First-principles data

With RPBE, we obtain for Bi segregated to the coincidence interface between Cu(111) and Al-terminated wurtzite AlN(0001) (A = 0.72 nm² per solute, coincidence lattice of 13:9 surface meshes, azimuthal rotation 13.9°, AlN strained by -2.2% and -2.2%) (remark: the same calculation in r2SCAN missed its lab check; an idealized interface, with no sites tried inside the AlN; the conductor would break within itself first) a Rice-Wang change in the work of separation per solute atom (negative if embrittling) (solute on the Cu fracture surface) of -1.45 eV.
Calculations on the etch step (*Si)2SiCl2 + Br(g) → (*Si)SiBrCl2 + *Si• (Br• breaking the Si-Si back bond; once the site has reacted with 1 Cl2) on Si(100)-(2×1), with one Cl on each dimer atom (1.18 nm² cell) with transition-state theory on HSE06-D3(BJ)//r²SCAN+rVV10 (remark: this method missed its lab check on barriers; includes the strain of a crowded layer; semilocal DFT tends to lower or remove radicals' barriers; the path was followed in a higher electronic state; without the halogen atom's spin-orbit coupling) yield a log10 of the rate of crossing the barrier in s⁻¹ (from the gas at 1 Torr, per free site, 25 °C) of 4.6, a log10 of the rate of crossing the barrier in s⁻¹ (from the gas at 1 Torr, per free site, 250 °C) of 4.2 and a log10 of the rate of crossing the barrier in s⁻¹ (from the gas at 1 Torr, per free site, 600 °C) of 4.1.
Calculations on the aqueous oxidation of the Ge-Si bond of Ge(OH)2F-SiH3 (a cluster model of SiGe) by peracetic acid (3 further explicit waters, etchant at 1 mol/L, multistep oxidation) with PBE0-D3(BJ)/SMD//B3LYP-D4 (remark: this method missed its lab check; ωB97M-V's barriers for Ge and SiGe are far above those from measured etch rates) yield a Gibbs energy barrier at 25 °C (largest rise from the reactants or any minimum reached first) of 60.1 kJ/mol and a log10 of the Eyring rate per bond in s⁻¹ (25 °C, 1 mol/L of etchant) of 2.3.
With ωB97X-D3(BJ), we obtain for the gas-phase reaction of NiCl₂ with N₂H₄ giving the oxidative-addition product Ni(NH₂)₂Cl₂ (remark: spin-contaminated) a transition-state entropy at 298 K and 1 bar (relative to the separated reactants, triplet path, step 2 of 2) of -134.0 J/(mol K) and a zero-point contribution to the transition-state enthalpy (relative to the separated reactants, triplet path, step 2 of 2) of -16.8 kJ/mol.
Calculations on a hydroxyl's O at interstitial H (charge +1) in amorphous oxide with a metal composition of In:Ga:Zn = 2:1:2 with LAK with a full core hole on r²SCAN geometries (remark: such values missed their lab check; a learned potential made the glass; some sites aren't minima in HSE06; some sites include a lasting rearrangement of the glass) yield an onset of the O K-edge absorption (where the cross-section reaches 0.25 Mb, with 1 eV broadening, calibrated to ZnO's measured peak, mean over the 6 sites where it's bonded to 2 In and 1 Zn) of 533.34 eV, an onset of the O K-edge absorption (where the cross-section reaches 0.25 Mb, with 1 eV broadening, calibrated to ZnO's measured peak, mean over the 4 sites where it's bonded to 1 In and 1 Zn) of 533.41 eV, an onset of the O K-edge absorption (where the cross-section reaches 0.25 Mb, with 1 eV broadening, calibrated to ZnO's measured peak, mean over the 4 sites where it's bonded to 1 In and 2 Zn) of 533.60 eV, a centroid of the O K-edge absorption (over 528 to 548 eV, with 1 eV broadening, calibrated to ZnO's measured peak, mean over 28 sites) of 539.41 eV, a centroid of the O K-edge absorption (over 528 to 548 eV, with 1 eV broadening, calibrated to ZnO's measured peak, lowest of 28 sites) of 538.77 eV and a centroid of the O K-edge absorption (over 528 to 548 eV, with 1 eV broadening, calibrated to ZnO's measured peak, highest of 28 sites) of 539.93 eV.
Calculations on a Si atom (in C6H14NSi; bonded to N, and to 4 Ta of the surface) of reacted SiH3(NiPr2) (split into C6H14NSi (on Ta) and 3 × H (on Ta)) on Ta(110) (clean surface) (0.81 nm⁻² coverage) with PBEsol ΔSCF on r²SCAN+rVV10 geometries (remark: its lab check passed, but had no case like this; other products may be lower) yield a core-level Si 2p3/2 binding energy (from the Fermi level, calibrated to one measured line) of 98.75 eV.
With r²SCAN+rVV10//rev-vdW-DF2, we obtain for the CH₂CO* → CH₂* + CO* step on MnP-type RhSi(011) (setting b < a < c) with Si termination and 15.2 Si atoms nm⁻² of precoverage (A = 1.58 nm²) (remark: not checked against measurements; an adsorbed state may be short-lived; the surface itself rearranges) a reaction energy (each species adsorbed separately) of 0.24 eV.
With r²SCAN ΔSCF, we obtain for the O-Hf pair (Oᵢ–Hf_Si) in beta-Si₃N₄ (charge -2, atom: Hf with 5 N at 2.00 to 2.95 Å and 1 O at 2.05 Å, part of the defect) (remark: such values missed their lab check, which had only other elements; the frozen core may make Hf's shifts 10 to 20% too large) a core-level Hf 4f binding-energy shift (relative to Hf on Si's site at charge 0) of -1.04 eV, an initial-state part of the Hf 4f shift (relative to Hf on Si's site at charge 0) of -1.04 eV and a final-state (screening) part of the Hf 4f shift (relative to Hf on Si's site at charge 0) of 0.00 eV.
Calculations on Ga on B's site at the perfect screw dislocation in BN (space group F-43m) (Burgers vector 1/2⟨110⟩, line along ⟨110⟩, lowest core structure found, one defect per 10.2 Å of line) with DFT (r2SCAN) yield a distance from Ga to its nearest atom (at the core, charge 0) of 1.77 Å, a Löwdin charge of Ga (at the core, charge 0) of 1.01 e, a distance of its best site from the core's centre (charge 0) of 2.5 Å and an excess Voronoi volume of its best site in the clean core (charge 0) of 4.6 %.
With RPBE on rescaled r²SCAN geometries, we obtain for a free-standing (111) slab, 0.71 nm thick, of Au (space group Fm3̄m, cubic) (slab of 3 atomic layers, ordered H adlayer (6.8 atoms/nm²) on the top surface) a density of states at the Fermi level (per atom of the conductor) of 0.320 states/(eV atom).
Calculations on gaseous GaI3 (name: gallium triiodide) with G0W0@ωB97X-D3(BJ)//ωB97X-D3(BJ) (remark: not checked against measurements) yield a binding energy of occupied level 8 (counted from the highest, with levels of like energy grouped) of 27.7 eV.
Calculations on the first transition state in the aqueous cleavage of the Al-N bond of Al(OH)2(H2O)-NH2 (a cluster model of AlN) by HF (3 further explicit waters, etchant at 1 mol/L, a path on which the metal first binds the new group; at this point: Al-F forms and H transfer) with B3LYP-D4/C-PCM yield a Al-N distance (bond to the leaving group) of 1.988 Å, a magnitude of the imaginary frequency of 115 cm-1, a Al-F distance (forming bond) of 2.546 Å and an angle between the forming bond and the bond to the leaving group of 173 degrees.
With ωB97X-D3(BJ), we obtain for gas-phase ligand exchange between TiH₃F and AlH₃ to form TiH₄ and AlH₂F a reaction entropy at 298 K and 1 bar of 0.2 J/(mol K) and a zero-point contribution to the reaction enthalpy of -1.7 kJ/mol.
With HISS, we obtain for a near-interfacial V_Si center in a HfSiO₄-on-Si(001) stack (1.8 Å deep on the Si side of interface 1, upper Si(001)/HfSiO₄, 4-fold Si-bonded site, Fermi level at the valence-band maximum of Si, relative to Si) (remark: one site in one model; the defect moves or rebonds away from this site; includes a wider rearrangement of the stack; not checked against measurements) a formation energy (charge 0) of 3.21 eV.
With DFT (r2SCAN), we obtain for B on Si's site next to interstitial H in 3C-SiC (space group F-43m) (3C polytype, charge 0, C3v symmetry, local vibrational mode: the 2nd highest of 2, in a phonon gap) a share of the mode's kinetic energy (on a C 1.09 Å from the defect's H) of 0.52, a share of the mode's kinetic energy (on the defect's B) of 0.09 and a share of the mode's kinetic energy (on the defect's H) of 0.04.
Calculations on Ti on Be's site next to a vacancy of Be in wurtzite BeO (space group P63mc) (in the lowest form on its migration path) with hybrid DFT (HSE06) (remark: a rival form or path lies close; not checked against measurements) yield a relaxation volume (charge 0) of 8.5 Å³.
With harmonic transition-state theory on rev-vdW-DF2, we obtain for the reaction Rh(hfac)(CO)2* → Rh(CO)2* + hfac* on Rh(211) precovered with 5.6 NH per nm² (1.78 nm² cell, hfac: hexafluoroacetylacetonate) (remark: this method missed its lab check on clean surfaces' barriers; a lower path may have been missed; may be too fast, as any rise to the separated fragments isn't counted; DFT didn't follow the whole path) a log10 of the forward rate constant in s⁻¹ (200 °C) of 5.3, a log10 of the forward rate constant in s⁻¹ (300 °C) of 6.8, a log10 of the forward rate constant in s⁻¹ (400 °C) of 7.9 and a log10 of the reaction probability per collision from the gas (300 °C, if the layer doesn't block it) of 0.0.
Calculations on Ir(100) + 6.8 I/nm² (adsorbed on the bare surface) (cell area 1.18 nm²) with r²SCAN+rVV10 (remark: from a provisional projection) yield a mean ICOHP of the intact back bonds to Ir before the modification (surface Ir bonded to 1 I of the added atoms) of -1.62 eV and a mean ICOHP of the intact back bonds to Ir after the modification (surface Ir bonded to 1 I of the added atoms) of -1.56 eV.
With r²SCAN on HSE06 geometries, we obtain for Y at the Zr position in monoclinic ZrO₂ (charge +1, spin 1, about C1 symmetry, nucleus: Zr with 7 O at 2.09 to 2.17 Å, 2.17 Å from the atom with the most spin) (remark: a lower, rearranged state exists; the sign means little, as η is near 1) a quadrupole coupling eQVzz/h of ⁹¹Zr of 21.2 MHz.
Calculations on a Si vacancy near the interface of SiO2 on 4H-SiC(1-100) (1.0 Å into the 4H-SiC from interface 1, at a site bonded to 3 C + 1 O) with hybrid DFT (HSE06) (remark: one site in one model; the defect moves or rebonds away from this site; this method missed its lab check) yield an isotropic C-13 hyperfine coupling of the atom with the most spin (charge state -1) of 139.7 MHz.
With LAK on r²SCAN geometries, we obtain for an O atom (bonded to 3 In and 1 Zn; 3.36 Å from the defect) at an O vacancy (charge 0; the missing O was bonded to 3 In; nearest metals In at 2.0 Å, In at 2.3 Å, In at 2.6 Å, Zn at 3.2 Å and Zn at 3.3 Å) in amorphous ternary oxide containing indium and zinc in a mole ratio of 1 to 1 (remark: such values missed their lab check; a learned potential made the glass; it may ionize in a larger cell) a quadrupole coupling C_Q of ¹⁷O of 1.57 MHz.
Calculations on an O atom (bonded to 1 In and 2 Ga; 2.54 Å from the defect) at an O vacancy (charge +2; the missing O was bonded to 2 Ga and 1 Zn; nearest metals Ga at 2.1 Å, Ga at 2.4 Å, Ga at 2.8 Å, Ga at 3.0 Å and Zn at 3.2 Å) in amorphous oxide with a metal composition of In:Ga:Zn = 1:4:1 with HSE06 on r²SCAN geometries (remark: such values missed their lab check; a learned potential made the glass) yield a quadrupole coupling C_Q of ¹⁷O of 6.44 MHz.
With r²SCAN+rVV10, we obtain for the etch step *Ga + *NH2 + HI(g) → *Ga-I + NH3(g) (HI turning NH2 into NH3) on GaN(0001) surface with 3/4 ML NH₂ and 1/4 ML NH₃ atop the surface Ga atoms (cell area 1.05 nm²) (remark: not checked against measurements; a higher saddle may lie on the way; the polar slab has an unscreened field; the saddle covers only a later part of the step; the saddle may be that of another motion) an activation barrier (from the start of the path) of 1.10 eV and a transition-state energy (relative to the separated reactants) of -0.07 eV.
Calculations on the Ge-Ge pair (Ge_La–Ge_La) in A-La₂O₃ (charge -1, spin 1/2, about C1 symmetry, nucleus: La with 7 O at 2.30 to 2.93 Å, 3.82 Å from the atom with the most spin) with hybrid DFT (HSE06) (remark: this charge is never the stable one; the isotropic part lacks core polarization) yield an isotropic ¹³⁹La hyperfine coupling a of 31.7 MHz and an axial ¹³⁹La hyperfine coupling b (A∥ = a + 2b) of 2.47 MHz.